DFT results

compound; space group; case; method; remark; result
ordered CdAl1.5Ga0.5Te4; C2; -; TASK; -; theoretical smallest direct gap 2.700 eV
Hf2FeSi2; C2/m; -; PBEsol; -; volume 15.2 Å³/atom
SeBr3; Cm; -; GLLB-SC; -; theoretical band gap 2.76 eV
CoRuAl; P3m1; -; PET-OMat-S (machine-learned potential); without LO-TO splitting; top optical phonon 343 cm-1
CaVAsO6; P312; -; PET-MAD-S 1.6 (machine-learned potential); -; "shear modulus (Hill average) 55.40 GPa; Young's modulus (Hill average) 144.6 GPa; elastic constant C11 278.5 GPa; elastic constant C12 135.0 GPa; elastic constant C13 60.19 GPa; elastic constant C33 141.6 GPa"
Zr5Ru4In; P4/mmm; -; mBEEF; doubtful; density of states within about 0.2 eV of the Fermi level 0.331 states/eV per atom
NbPt2; Fd-3m; lattice fixed to that of NbNi2; MN15-L; -; density of states within about 0.2 eV of the Fermi level 0.806 states/eV per atom
Co6GaAl5; Cmmm; -0.5% biaxial strain in the (001) plane; HISS; -; density of states within about 0.4 eV of the Fermi level 0.234 states/eV per atom
W7Co6; R-3m; -; HSE06; -; theoretical band gap 0.00 eV
W2MoSe4Te2; P3m1; -; PBEsol+DMFT; -; theoretical band gap 0.63 eV
IrPt; I41/amd; -; OFR2; -; theoretical band gap 0.00 eV
Ti2PtSe6; C2/m; external pressure of 6 GPa; HSE06+D3(BJ); -; density of states within about 0.2 eV of the Fermi level 0.066 states/eV per atom
NaAgS; Cmme; -; PBEsol; -; mean electron mass 0.37 m_e
Ba3Mn2O7; Imm2; -; LAK; -; largest spin moment on one atom 2.860 μB
BaAsF; Cmcm; -; PBEsol+D3(BJ); doubtful: it includes the strain energy of another functional's geometry; energy of formation -2.36 eV/atom
Mg4LaGe3; P4/mmm; -; PBEsol; -; "elastic constant C44 24.30 GPa; Poisson's ratio (Hill average) 0.274; longitudinal speed of sound in a polycrystal 4.824 km/s; transverse speed of sound in a polycrystal 2.693 km/s; elastic Debye temperature 320.2 K"